hybrid DFT (HSE06) run on MgO (Fm-3m), Ni on Mg's site, charge 0, spin 1, about Oh symmetry finished: total net spin on magnesium atoms = 0.01 electrons, total net spin on nickel atoms = 1.72 electrons, total net spin on oxygen atoms = 0.27 electrons